Relaxed structures from a DFT study of Zn(C2H5)2 adsorbed on Ir(111) precovered with 2.5 Me-amd per nm²

They can include metastable forms and reference structures, such as a clean host or a free molecule. Learned potentials proposed many of the starting structures, and made any amorphous part.

A slab (C20H46Ir150N8Zn), relaxed in rev-vdW-DF2 with the first 100 atoms held:
225
Lattice="13.643 0 0 -6.8215 11.8152 0 0 0 30" pbc="T T F"
Ir 1.364 0.788 6
Ir 4.093 0.788 6
Ir 6.821 0.788 6
Ir 9.55 0.788 6
Ir 12.279 0.788 6
Ir 0 3.151 6
Ir 2.729 3.151 6
Ir 5.457 3.151 6
Ir 8.186 3.151 6
Ir 10.914 3.151 6
Ir -1.364 5.514 6
Ir 1.364 5.514 6
Ir 4.093 5.514 6
Ir 6.822 5.514 6
Ir 9.55 5.514 6
Ir -2.729 7.877 6
Ir 0 7.877 6
Ir 2.729 7.877 6
Ir 5.457 7.877 6
Ir 8.186 7.877 6
Ir -4.093 10.24 6
Ir -1.364 10.24 6
Ir 1.364 10.24 6
Ir 4.093 10.24 6
Ir 6.822 10.24 6
Ir 0 0 8.228
Ir 2.729 0 8.228
Ir 5.457 0 8.228
Ir 8.186 0 8.228
Ir 10.914 0 8.228
Ir -1.364 2.363 8.228
Ir 1.364 2.363 8.228
Ir 4.093 2.363 8.228
Ir 6.822 2.363 8.228
Ir 9.55 2.363 8.228
Ir -2.729 4.726 8.228
Ir 0 4.726 8.228
Ir 2.729 4.726 8.228
Ir 5.457 4.726 8.228
Ir 8.186 4.726 8.228
Ir -4.093 7.089 8.228
Ir -1.364 7.089 8.228
Ir 1.364 7.089 8.228
Ir 4.093 7.089 8.228
Ir 6.821 7.089 8.228
Ir -5.457 9.452 8.228
Ir -2.729 9.452 8.228
Ir 0 9.452 8.228
Ir 2.729 9.452 8.228
Ir 5.457 9.452 8.228
Ir 0 1.575 10.456
Ir 2.729 1.575 10.456
Ir 5.457 1.575 10.456
Ir 8.186 1.575 10.456
Ir 10.914 1.575 10.456
Ir -1.364 3.938 10.456
Ir 1.364 3.938 10.456
Ir 4.093 3.938 10.456
Ir 6.822 3.938 10.456
Ir 9.55 3.938 10.456
Ir -2.729 6.301 10.456
Ir 0 6.301 10.456
Ir 2.729 6.301 10.456
Ir 5.457 6.301 10.456
Ir 8.186 6.301 10.456
Ir -4.093 8.665 10.456
Ir -1.364 8.665 10.456
Ir 1.364 8.665 10.456
Ir 4.093 8.665 10.456
Ir 6.821 8.665 10.456
Ir -5.457 11.027 10.456
Ir -2.729 11.027 10.456
Ir 0 11.027 10.456
Ir 2.729 11.027 10.456
Ir 5.457 11.027 10.456
Ir 1.364 0.788 12.684
Ir 4.093 0.788 12.684
Ir 6.821 0.788 12.684
Ir 9.55 0.788 12.684
Ir 12.279 0.788 12.684
Ir 0 3.151 12.684
Ir 2.729 3.151 12.684
Ir 5.457 3.151 12.684
Ir 8.186 3.151 12.684
Ir 10.914 3.151 12.684
Ir -1.364 5.514 12.684
Ir 1.364 5.514 12.684
Ir 4.093 5.514 12.684
Ir 6.822 5.514 12.684
Ir 9.55 5.514 12.684
Ir -2.729 7.877 12.684
Ir 0 7.877 12.684
Ir 2.729 7.877 12.684
Ir 5.457 7.877 12.684
Ir 8.186 7.877 12.684
Ir -4.093 10.24 12.684
Ir -1.364 10.24 12.684
Ir 1.364 10.24 12.684
Ir 4.093 10.24 12.684
Ir 6.822 10.24 12.684
Ir 2.74 0.002 14.882
Ir -1.361 2.364 14.891
Ir 1.366 2.361 14.896
Ir 4.094 2.389 14.921
Ir 6.826 2.359 14.881
Ir 9.55 2.354 14.881
Ir 0 4.723 14.889
Ir 2.726 4.728 14.919
Ir 5.443 4.721 14.912
Ir 8.19 4.745 14.91
Ir 10.912 4.727 14.881
Ir -4.09 7.093 14.921
Ir -1.364 7.105 14.906
Ir 1.381 7.082 14.915
Ir 4.078 7.092 14.944
Ir 6.84 7.082 14.912
Ir -5.435 9.449 14.901
Ir -2.719 9.433 14.95
Ir 0.001 9.449 14.914
Ir 2.729 9.449 14.923
Ir 5.44 9.44 14.901
Ir -1.343 11.802 14.914
Ir 4.073 11.807 14.912
Ir 6.818 11.812 14.872
Ir 1.36 11.782 14.973
Ir 5.494 6.3 17.048
Ir 6.816 8.695 17.034
Ir 5.494 11.052 17.038
Ir 0.009 1.56 17.101
Ir 2.722 1.573 17.076
Ir 5.459 1.586 17.053
Ir 8.189 1.607 17.067
Ir 10.912 1.593 17.073
Ir 1.34 3.914 17.07
Ir 6.832 3.922 17.057
Ir 9.558 3.923 17.062
Ir -1.373 3.951 17.106
Ir -2.705 6.258 17.053
Ir -0.005 6.279 17.054
Ir 1.36 8.643 17.054
Ir -5.463 11.06 17.051
Ir -2.755 11.07 17.054
Ir 4.101 3.945 17.201
Ir 2.723 6.289 17.194
Ir 8.191 6.32 17.196
Ir -4.129 8.684 17.185
Ir -1.357 8.654 17.177
Ir 4.117 8.689 17.179
Ir -0.028 11.032 17.221
Ir 2.762 11.029 17.208
N 2.696 6.082 19.244
N -4.389 8.631 19.236
N -1.183 8.681 19.224
N 4.222 8.889 19.225
Zn -0.794 2.653 19.26
N 4.049 4.177 19.256
N 8.346 6.476 19.251
N -0.303 10.849 19.27
N 3.099 10.941 19.262
H 8.953 0.971 19.439
H -2.396 6.99 19.369
H 5.128 7.009 19.394
H 1.632 7.878 19.415
H -3.376 10.455 19.421
H 6.786 1.093 19.494
H 5.677 2.905 19.451
H 8.016 4.423 19.453
H -0.008 0.168 19.822
H 2.121 1.528 19.912
C 3.288 5.072 19.892
C 8.694 7.602 19.884
C 5.094 7.965 19.941
C -0.661 9.711 19.889
C 3.838 10.001 19.865
C 9.671 0.362 20.001
H -1.96 4.853 20.023
C 1.92 7.023 20.045
C -1.627 7.507 19.965
H 6.129 8.354 19.981
C -4.082 9.839 20
C 6.46 0.239 20.097
H 10.595 0.96 20.097
C 4.822 3.233 20.055
C 7.91 5.335 20.057
H -0.814 6.781 20.117
H -4.986 10.454 20.166
H 4.226 2.339 20.311
H 6.845 5.422 20.344
H 5.423 0.427 20.43
C 0.038 1.121 20.366
H 1 6.549 20.425
C -1.553 4.005 20.584
C 1.448 1.488 20.789
H 10.136 3.116 20.943
H 2.494 7.409 20.905
H -2.07 7.768 20.939
H 7.105 0.185 20.988
H 9.253 0.173 21.004
H 5.215 3.689 20.978
H 8.527 5.213 20.962
H 4.744 7.766 20.968
H -3.618 9.606 20.973
H -0.658 4.34 21.138
H 12.984 1.087 21.221
H 1.484 2.474 21.282
C 4.303 10.185 21.295
C 3.083 4.952 21.387
C 8.438 7.724 21.373
C -0.455 9.606 21.387
H 5.384 9.996 21.36
H 1.879 0.755 21.502
C 11.037 3.406 21.506
H 8.135 8.746 21.63
H 3.283 3.938 21.741
H 2.046 5.196 21.65
H 7.641 7.048 21.697
H -0.29 8.566 21.688
H 0.426 10.185 21.688
H 4.127 11.194 21.67
H 3.736 5.647 21.943
H 11.399 2.511 22.04
H -4.302 7.486 21.959
H 3.801 9.473 21.971
H -1.318 9.993 21.955
H 10.712 4.127 22.283

A slab (C20H46Ir150N8Zn), relaxed in rev-vdW-DF2 with the first 100 atoms held:
225
Lattice="13.643 0 0 -6.8215 11.8152 0 0 0 30" pbc="T T F"
Ir 1.364 0.788 6
Ir 4.093 0.788 6
Ir 6.821 0.788 6
Ir 9.55 0.788 6
Ir 12.279 0.788 6
Ir 0 3.151 6
Ir 2.729 3.151 6
Ir 5.457 3.151 6
Ir 8.186 3.151 6
Ir 10.914 3.151 6
Ir -1.364 5.514 6
Ir 1.364 5.514 6
Ir 4.093 5.514 6
Ir 6.822 5.514 6
Ir 9.55 5.514 6
Ir -2.729 7.877 6
Ir 0 7.877 6
Ir 2.729 7.877 6
Ir 5.457 7.877 6
Ir 8.186 7.877 6
Ir -4.093 10.24 6
Ir -1.364 10.24 6
Ir 1.364 10.24 6
Ir 4.093 10.24 6
Ir 6.822 10.24 6
Ir 0 0 8.228
Ir 2.729 0 8.228
Ir 5.457 0 8.228
Ir 8.186 0 8.228
Ir 10.914 0 8.228
Ir -1.364 2.363 8.228
Ir 1.364 2.363 8.228
Ir 4.093 2.363 8.228
Ir 6.822 2.363 8.228
Ir 9.55 2.363 8.228
Ir -2.729 4.726 8.228
Ir 0 4.726 8.228
Ir 2.729 4.726 8.228
Ir 5.457 4.726 8.228
Ir 8.186 4.726 8.228
Ir -4.093 7.089 8.228
Ir -1.364 7.089 8.228
Ir 1.364 7.089 8.228
Ir 4.093 7.089 8.228
Ir 6.821 7.089 8.228
Ir -5.457 9.452 8.228
Ir -2.729 9.452 8.228
Ir 0 9.452 8.228
Ir 2.729 9.452 8.228
Ir 5.457 9.452 8.228
Ir 0 1.575 10.456
Ir 2.729 1.575 10.456
Ir 5.457 1.575 10.456
Ir 8.186 1.575 10.456
Ir 10.914 1.575 10.456
Ir -1.364 3.938 10.456
Ir 1.364 3.938 10.456
Ir 4.093 3.938 10.456
Ir 6.822 3.938 10.456
Ir 9.55 3.938 10.456
Ir -2.729 6.301 10.456
Ir 0 6.301 10.456
Ir 2.729 6.301 10.456
Ir 5.457 6.301 10.456
Ir 8.186 6.301 10.456
Ir -4.093 8.665 10.456
Ir -1.364 8.665 10.456
Ir 1.364 8.665 10.456
Ir 4.093 8.665 10.456
Ir 6.821 8.665 10.456
Ir -5.457 11.027 10.456
Ir -2.729 11.027 10.456
Ir 0 11.027 10.456
Ir 2.729 11.027 10.456
Ir 5.457 11.027 10.456
Ir 1.364 0.788 12.684
Ir 4.093 0.788 12.684
Ir 6.821 0.788 12.684
Ir 9.55 0.788 12.684
Ir 12.279 0.788 12.684
Ir 0 3.151 12.684
Ir 2.729 3.151 12.684
Ir 5.457 3.151 12.684
Ir 8.186 3.151 12.684
Ir 10.914 3.151 12.684
Ir -1.364 5.514 12.684
Ir 1.364 5.514 12.684
Ir 4.093 5.514 12.684
Ir 6.822 5.514 12.684
Ir 9.55 5.514 12.684
Ir -2.729 7.877 12.684
Ir 0 7.877 12.684
Ir 2.729 7.877 12.684
Ir 5.457 7.877 12.684
Ir 8.186 7.877 12.684
Ir -4.093 10.24 12.684
Ir -1.364 10.24 12.684
Ir 1.364 10.24 12.684
Ir 4.093 10.24 12.684
Ir 6.822 10.24 12.684
Ir 2.74 0.002 14.882
Ir -1.361 2.364 14.892
Ir 1.366 2.361 14.896
Ir 4.093 2.389 14.921
Ir 6.826 2.359 14.881
Ir 9.55 2.354 14.881
Ir 0 4.724 14.889
Ir 2.726 4.728 14.919
Ir 5.443 4.722 14.912
Ir 8.19 4.746 14.911
Ir 10.912 4.727 14.881
Ir -4.09 7.093 14.921
Ir -1.364 7.105 14.907
Ir 1.381 7.082 14.915
Ir 4.077 7.092 14.944
Ir 6.84 7.082 14.912
Ir -5.436 9.448 14.901
Ir 0.001 9.449 14.914
Ir 2.729 9.449 14.923
Ir 5.439 9.44 14.901
Ir -1.343 11.802 14.914
Ir 4.073 11.807 14.912
Ir 6.818 11.812 14.872
Ir -2.719 9.433 14.95
Ir 1.361 11.782 14.973
Ir 5.494 6.3 17.048
Ir 6.815 8.695 17.034
Ir 5.494 11.052 17.039
Ir 0.01 1.56 17.101
Ir 2.722 1.573 17.076
Ir 5.459 1.586 17.053
Ir 8.19 1.607 17.066
Ir 10.912 1.593 17.073
Ir 1.339 3.914 17.07
Ir 6.832 3.922 17.057
Ir 9.558 3.924 17.063
Ir -1.373 3.951 17.107
Ir -2.705 6.258 17.053
Ir -0.005 6.28 17.054
Ir 1.36 8.643 17.054
Ir -5.463 11.06 17.051
Ir -2.755 11.07 17.054
Ir 4.101 3.945 17.201
Ir 2.723 6.289 17.193
Ir 8.191 6.32 17.196
Ir -4.13 8.684 17.185
Ir -1.358 8.655 17.178
Ir 4.117 8.689 17.179
Ir -0.028 11.033 17.221
Ir 2.762 11.029 17.209
N 2.694 6.082 19.243
N -4.392 8.632 19.235
N -1.187 8.687 19.226
N 4.219 8.887 19.226
Zn -0.78 2.657 19.259
N 4.047 4.178 19.256
N 8.341 6.477 19.251
N -0.303 10.853 19.27
N 3.101 10.942 19.263
H 8.965 0.978 19.438
H -2.387 6.985 19.367
H 5.123 7.006 19.393
H 1.63 7.878 19.414
H -3.379 10.456 19.422
H 6.792 1.097 19.49
H 5.676 2.906 19.452
H 8.009 4.426 19.454
H -0.016 0.165 19.824
H 2.125 1.505 19.916
C 3.284 5.071 19.892
C 8.688 7.604 19.883
C 5.088 7.961 19.941
C -0.667 9.718 19.89
C 3.835 9.999 19.866
C 9.679 0.365 20
H -1.911 4.871 20.03
C 1.914 7.02 20.042
C -1.638 7.519 19.973
H 6.122 8.35 19.985
C -4.088 9.842 19.998
C 6.467 0.245 20.096
H 10.606 0.957 20.097
C 4.819 3.232 20.055
C 7.901 5.339 20.057
H -0.821 6.806 20.161
H -4.993 10.458 20.157
H 4.223 2.338 20.308
H 6.834 5.428 20.337
H 5.433 0.436 20.434
C 0.038 1.119 20.367
H 0.99 6.545 20.414
C -1.532 4.008 20.587
C 1.451 1.474 20.792
H 10.136 3.146 20.896
H 2.482 7.402 20.908
H -2.108 7.792 20.932
H 7.117 0.191 20.983
H 9.259 0.18 21.003
H 5.211 3.688 20.979
H 8.512 5.218 20.965
H 4.735 7.76 20.967
H -3.631 9.611 20.974
H 12.982 1.093 21.221
H -0.64 4.319 21.162
H 1.494 2.461 21.282
C 4.296 10.178 21.298
C 3.076 4.95 21.386
C 8.426 7.731 21.371
C -0.472 9.619 21.39
H 5.378 9.991 21.365
H 1.874 0.741 21.509
C 11.029 3.42 21.482
H 2.037 5.19 21.646
H 8.119 8.753 21.624
H 3.278 3.936 21.739
H 7.63 7.053 21.694
H -0.317 8.58 21.698
H 0.41 10.194 21.696
H 4.118 11.185 21.676
H 3.725 5.646 21.944
H -1.337 10.014 21.949
H 11.366 2.516 22.017
H -4.315 7.496 21.962
H 3.794 9.464 21.97
H 10.697 4.14 22.255

A slab (C20H46Ir150N8Zn), relaxed in rev-vdW-DF2 with the first 100 atoms held:
225
Lattice="13.643 0 0 -6.8215 11.8152 0 0 0 30" pbc="T T F"
Ir 1.364 0.788 6
Ir 4.093 0.788 6
Ir 6.821 0.788 6
Ir 9.55 0.788 6
Ir 12.279 0.788 6
Ir 0 3.151 6
Ir 2.729 3.151 6
Ir 5.457 3.151 6
Ir 8.186 3.151 6
Ir 10.914 3.151 6
Ir -1.364 5.514 6
Ir 1.364 5.514 6
Ir 4.093 5.514 6
Ir 6.822 5.514 6
Ir 9.55 5.514 6
Ir -2.729 7.877 6
Ir 0 7.877 6
Ir 2.729 7.877 6
Ir 5.457 7.877 6
Ir 8.186 7.877 6
Ir -4.093 10.24 6
Ir -1.364 10.24 6
Ir 1.364 10.24 6
Ir 4.093 10.24 6
Ir 6.822 10.24 6
Ir 0 0 8.228
Ir 2.729 0 8.228
Ir 5.457 0 8.228
Ir 8.186 0 8.228
Ir 10.914 0 8.228
Ir -1.364 2.363 8.228
Ir 1.364 2.363 8.228
Ir 4.093 2.363 8.228
Ir 6.822 2.363 8.228
Ir 9.55 2.363 8.228
Ir -2.729 4.726 8.228
Ir 0 4.726 8.228
Ir 2.729 4.726 8.228
Ir 5.457 4.726 8.228
Ir 8.186 4.726 8.228
Ir -4.093 7.089 8.228
Ir -1.364 7.089 8.228
Ir 1.364 7.089 8.228
Ir 4.093 7.089 8.228
Ir 6.821 7.089 8.228
Ir -5.457 9.452 8.228
Ir -2.729 9.452 8.228
Ir 0 9.452 8.228
Ir 2.729 9.452 8.228
Ir 5.457 9.452 8.228
Ir 0 1.575 10.456
Ir 2.729 1.575 10.456
Ir 5.457 1.575 10.456
Ir 8.186 1.575 10.456
Ir 10.914 1.575 10.456
Ir -1.364 3.938 10.456
Ir 1.364 3.938 10.456
Ir 4.093 3.938 10.456
Ir 6.822 3.938 10.456
Ir 9.55 3.938 10.456
Ir -2.729 6.301 10.456
Ir 0 6.301 10.456
Ir 2.729 6.301 10.456
Ir 5.457 6.301 10.456
Ir 8.186 6.301 10.456
Ir -4.093 8.665 10.456
Ir -1.364 8.665 10.456
Ir 1.364 8.665 10.456
Ir 4.093 8.665 10.456
Ir 6.821 8.665 10.456
Ir -5.457 11.027 10.456
Ir -2.729 11.027 10.456
Ir 0 11.027 10.456
Ir 2.729 11.027 10.456
Ir 5.457 11.027 10.456
Ir 1.364 0.788 12.684
Ir 4.093 0.788 12.684
Ir 6.821 0.788 12.684
Ir 9.55 0.788 12.684
Ir 12.279 0.788 12.684
Ir 0 3.151 12.684
Ir 2.729 3.151 12.684
Ir 5.457 3.151 12.684
Ir 8.186 3.151 12.684
Ir 10.914 3.151 12.684
Ir -1.364 5.514 12.684
Ir 1.364 5.514 12.684
Ir 4.093 5.514 12.684
Ir 6.822 5.514 12.684
Ir 9.55 5.514 12.684
Ir -2.729 7.877 12.684
Ir 0 7.877 12.684
Ir 2.729 7.877 12.684
Ir 5.457 7.877 12.684
Ir 8.186 7.877 12.684
Ir -4.093 10.24 12.684
Ir -1.364 10.24 12.684
Ir 1.364 10.24 12.684
Ir 4.093 10.24 12.684
Ir 6.822 10.24 12.684
Ir 2.729 -0.001 14.914
Ir 10.916 0.015 14.903
Ir 13.637 0.004 14.901
Ir 1.381 2.347 14.911
Ir 4.087 2.35 14.901
Ir 6.821 2.389 14.921
Ir 9.569 2.359 14.894
Ir 12.265 2.363 14.928
Ir -2.713 4.713 14.891
Ir -0.009 4.711 14.885
Ir 2.734 4.726 14.872
Ir 5.488 4.74 14.947
Ir 8.19 4.725 14.923
Ir -1.367 7.087 14.866
Ir 1.365 7.101 14.892
Ir 4.109 7.087 14.897
Ir 9.535 7.075 14.912
Ir 2.707 9.443 14.909
Ir 5.475 9.444 14.914
Ir 8.168 9.444 14.913
Ir -2.732 9.471 14.908
Ir -0.001 9.455 14.907
Ir 1.349 11.812 14.902
Ir 6.839 7.081 14.972
Ir -1.364 11.792 14.959
Ir 8.19 1.584 17.044
Ir 9.603 3.921 17.047
Ir 1.389 3.961 17.036
Ir -2.699 6.302 17.048
Ir -0.015 6.305 17.03
Ir 2.716 6.285 17.032
Ir -1.398 8.623 17.046
Ir 4.05 8.683 17.042
Ir 2.739 11.036 17.05
Ir 0.01 1.638 17.052
Ir 5.476 1.598 17.053
Ir 4.085 3.939 17.051
Ir -4.087 8.666 17.055
Ir -5.458 11.004 17.071
Ir 5.419 11.007 17.075
Ir 2.747 1.59 17.19
Ir 6.833 3.939 17.22
Ir -1.341 3.962 17.241
Ir 5.401 6.338 17.179
Ir 8.233 6.271 17.181
Ir 1.345 8.651 17.189
Ir 6.796 8.665 17.212
Ir -2.742 11.035 17.206
Ir 0.024 11.01 17.183
Ir 10.876 1.554 17.283
Zn -0.085 0.222 19.041
N 8.332 6.033 19.226
N 5.248 6.635 19.228
N 1.041 8.651 19.232
N 0.347 10.864 19.232
H 7.477 1.087 19.327
N 2.917 1.466 19.258
C -0.867 4.048 19.321
N 6.998 4.113 19.282
H 1.473 6.613 19.332
N 6.595 8.541 19.283
N -2.953 11.14 19.266
C 10.534 1.53 19.399
H 2.396 3.48 19.406
H 0.128 4.515 19.429
H 4.356 4.77 19.443
H -4.443 7.912 19.363
H -1.969 9.302 19.444
H 9.628 2.135 19.572
H 5.556 2.631 19.552
H -0.742 3.003 19.644
H 2.821 11.345 19.6
H -5.479 9.852 19.655
H 11.369 2.082 19.85
C 3.315 0.363 19.905
C 7.775 5.02 19.89
H -1.853 5.858 19.938
C 5.726 7.698 19.867
C 0.677 9.752 19.89
C 7.044 0.29 19.958
C 4.374 5.735 19.966
H 3.337 6.103 19.994
C 9.097 7.011 19.984
C 1.14 7.416 20.002
C 10.382 0.184 20.099
H 5.985 0.547 20.119
C 2.461 2.6 20.06
H 10.756 4.412 20.058
C -2.542 9.996 20.077
H 4.502 11.425 20.103
C 6.269 3.204 20.16
C -1.86 4.787 20.196
H -3.529 6.659 20.209
C 7.261 9.479 20.155
H 0.16 7.115 20.417
H 6.623 10.373 20.395
H 1.449 2.432 20.475
H -3.408 9.439 20.475
H 6.943 2.504 20.672
H 1.861 7.506 20.834
H 7.589 0.298 20.914
H 3.159 2.829 20.885
H 5.709 3.744 20.94
H 8.598 7.287 20.927
H -1.915 10.304 20.927
H 4.727 5.572 20.998
H 7.54 9.038 21.127
H 10.066 0.324 21.154
H -1.597 4.69 21.269
C 5.252 8 21.275
C 3.132 0.287 21.408
C 8.032 4.88 21.376
H 4.224 7.649 21.417
C 0.642 9.698 21.403
H 5.258 9.081 21.459
H 2.308 0.925 21.742
H 8.064 3.823 21.667
H 8.989 5.327 21.658
H 0.098 8.804 21.738
H -3.909 11.076 21.725
H 1.664 9.634 21.813
H 0.15 10.567 21.845
H 4.043 0.609 21.942
H 7.24 5.362 21.975
H 5.879 7.524 22.047

A slab (C20H46Ir150N8Zn), relaxed in rev-vdW-DF2 with the first 100 atoms held:
225
Lattice="13.643 0 0 -6.8215 11.8152 0 0 0 30" pbc="T T F"
Ir 1.364 0.788 6
Ir 4.093 0.788 6
Ir 6.821 0.788 6
Ir 9.55 0.788 6
Ir 12.279 0.788 6
Ir 0 3.151 6
Ir 2.729 3.151 6
Ir 5.457 3.151 6
Ir 8.186 3.151 6
Ir 10.914 3.151 6
Ir -1.364 5.514 6
Ir 1.364 5.514 6
Ir 4.093 5.514 6
Ir 6.822 5.514 6
Ir 9.55 5.514 6
Ir -2.729 7.877 6
Ir 0 7.877 6
Ir 2.729 7.877 6
Ir 5.457 7.877 6
Ir 8.186 7.877 6
Ir -4.093 10.24 6
Ir -1.364 10.24 6
Ir 1.364 10.24 6
Ir 4.093 10.24 6
Ir 6.822 10.24 6
Ir 0 0 8.228
Ir 2.729 0 8.228
Ir 5.457 0 8.228
Ir 8.186 0 8.228
Ir 10.914 0 8.228
Ir -1.364 2.363 8.228
Ir 1.364 2.363 8.228
Ir 4.093 2.363 8.228
Ir 6.822 2.363 8.228
Ir 9.55 2.363 8.228
Ir -2.729 4.726 8.228
Ir 0 4.726 8.228
Ir 2.729 4.726 8.228
Ir 5.457 4.726 8.228
Ir 8.186 4.726 8.228
Ir -4.093 7.089 8.228
Ir -1.364 7.089 8.228
Ir 1.364 7.089 8.228
Ir 4.093 7.089 8.228
Ir 6.821 7.089 8.228
Ir -5.457 9.452 8.228
Ir -2.729 9.452 8.228
Ir 0 9.452 8.228
Ir 2.729 9.452 8.228
Ir 5.457 9.452 8.228
Ir 0 1.575 10.456
Ir 2.729 1.575 10.456
Ir 5.457 1.575 10.456
Ir 8.186 1.575 10.456
Ir 10.914 1.575 10.456
Ir -1.364 3.938 10.456
Ir 1.364 3.938 10.456
Ir 4.093 3.938 10.456
Ir 6.822 3.938 10.456
Ir 9.55 3.938 10.456
Ir -2.729 6.301 10.456
Ir 0 6.301 10.456
Ir 2.729 6.301 10.456
Ir 5.457 6.301 10.456
Ir 8.186 6.301 10.456
Ir -4.093 8.665 10.456
Ir -1.364 8.665 10.456
Ir 1.364 8.665 10.456
Ir 4.093 8.665 10.456
Ir 6.821 8.665 10.456
Ir -5.457 11.027 10.456
Ir -2.729 11.027 10.456
Ir 0 11.027 10.456
Ir 2.729 11.027 10.456
Ir 5.457 11.027 10.456
Ir 1.364 0.788 12.684
Ir 4.093 0.788 12.684
Ir 6.821 0.788 12.684
Ir 9.55 0.788 12.684
Ir 12.279 0.788 12.684
Ir 0 3.151 12.684
Ir 2.729 3.151 12.684
Ir 5.457 3.151 12.684
Ir 8.186 3.151 12.684
Ir 10.914 3.151 12.684
Ir -1.364 5.514 12.684
Ir 1.364 5.514 12.684
Ir 4.093 5.514 12.684
Ir 6.822 5.514 12.684
Ir 9.55 5.514 12.684
Ir -2.729 7.877 12.684
Ir 0 7.877 12.684
Ir 2.729 7.877 12.684
Ir 5.457 7.877 12.684
Ir 8.186 7.877 12.684
Ir -4.093 10.24 12.684
Ir -1.364 10.24 12.684
Ir 1.364 10.24 12.684
Ir 4.093 10.24 12.684
Ir 6.822 10.24 12.684
Ir 5.457 0.019 14.908
Ir 8.19 0.001 14.884
Ir -1.363 2.361 14.881
Ir 1.366 2.361 14.885
Ir 4.095 2.361 14.909
Ir 6.809 2.353 14.915
Ir 9.549 2.387 14.921
Ir 0.003 4.749 14.915
Ir 2.74 4.716 14.92
Ir 5.444 4.715 14.913
Ir 8.184 4.728 14.909
Ir 10.897 4.721 14.917
Ir -1.351 7.082 14.913
Ir 1.362 7.086 14.908
Ir 4.092 7.09 14.881
Ir 6.84 7.078 14.914
Ir 9.532 7.097 14.946
Ir -5.452 9.447 14.924
Ir -2.741 9.441 14.906
Ir 0.017 9.444 14.908
Ir 2.714 9.438 14.922
Ir 5.459 9.452 14.888
Ir -6.803 11.799 14.923
Ir -4.103 11.804 14.908
Ir 4.096 11.814 14.884
Ir 6.821 3.931 17.043
Ir -2.711 6.305 17.049
Ir -1.37 8.694 17.047
Ir -2.698 11.048 17.049
Ir -0.013 1.589 17.069
Ir 2.697 1.573 17.055
Ir 8.197 1.559 17.068
Ir 10.926 1.556 17.069
Ir -1.352 3.913 17.06
Ir 1.353 3.917 17.07
Ir 2.757 6.301 17.051
Ir 5.435 6.316 17.059
Ir 4.106 8.66 17.079
Ir 6.771 8.664 17.065
Ir 0.012 11.035 17.054
Ir 2.743 11.045 17.069
Ir 5.441 11.021 17.078
Ir 5.466 1.582 17.205
Ir 4.093 3.938 17.197
Ir 9.555 3.939 17.194
Ir -0.008 6.304 17.186
Ir 8.175 6.29 17.192
Ir -4.072 8.691 17.187
Ir 1.354 8.666 17.198
Ir -5.446 11.024 17.194
N 8.078 6.022 19.236
N 0.057 6.462 19.234
N 1.236 8.482 19.246
N -3.992 8.907 19.239
N -5.19 10.914 19.246
N 5.357 1.75 19.257
N 4.162 3.764 19.252
N 9.403 4.092 19.251
H -1.398 4.974 19.414
H -3.135 7.01 19.424
H 1.941 10.44 19.442
H 6.807 0.262 19.452
H 0.275 0.659 19.518
H 10.92 2.684 19.512
H 3.423 5.71 19.451
H 7.196 7.904 19.469
C 4.661 2.7 19.893
C 8.581 4.953 19.865
C 0.73 7.42 19.881
C -4.431 10.003 19.868
C 1.174 0.251 20.009
H 1.927 1.065 20.019
C 3.47 4.781 20.04
C -0.598 5.422 20.023
C 7.235 6.941 19.997
C -3.179 7.954 19.99
C 6.002 0.707 20.054
C 10.031 3.044 20.052
H 6.193 6.571 20.069
H -2.137 8.312 20.106
C 1.836 9.537 20.059
H 9.361 2.173 20.185
H 2.428 4.478 20.262
H 0.101 4.611 20.288
H 6.125 10.078 20.348
H -1.523 11.707 20.309
H 2.846 9.259 20.4
H 4.059 11.468 20.355
H -1.055 5.824 20.944
H 1.21 9.79 20.933
H 6.452 1.11 20.977
H 10.354 3.42 21.038
H 3.994 5.003 20.985
H 7.63 7.123 21.011
H -3.61 7.735 20.982
H 4.817 9.086 20.978
H -5.902 11.794 21.047
C 5.418 9.99 21.188
C 8.176 4.688 21.3
C -4.036 10.234 21.313
C 4.548 11.251 21.322
C 4.402 2.561 21.38
H 0.387 2.85 21.436
C 0.944 7.291 21.376
H 8.217 3.615 21.523
H 7.148 5.028 21.474
H -3.082 9.75 21.541
H -3.921 11.304 21.519
H 3.403 2.936 21.634
H 4.454 1.513 21.694
H 0.952 6.239 21.681
H 1.902 7.735 21.667
Zn 12.374 1.025 21.821
H 0.152 7.802 21.95
H 5.134 3.128 21.98
H 8.828 5.208 22.022
H -4.795 9.837 22.01
H 6 9.78 22.102
H 3.739 11.092 22.057
C -0.146 2.535 22.352
H -0.775 3.393 22.646
H 1.531 1.379 23.182
C 0.868 2.214 23.461
H 1.52 3.074 23.693
H 0.372 1.926 24.401
